## B2 TiRu (space group Pm-3m), (110) surface, 8.6 Å film
BLYP results
vacuum work function: 4.22 eV

## tetragonal SnInO4 (space group No. 119)
r2SCAN results
unit-cell parameter a: 4.064 Å
lattice constant c: 10.46 Å